DFT results

BiSbTe3 (P2/m), gallium incorporated on the antimony sublattice, ordered phase of the alloy by r2SCAN+rVV10 => distance from the Ga atom to its nearest neighbour, Te (charge 0) 2.67 Å, displacement of the Ga atom from the lattice site (charge 0) 0.64 Å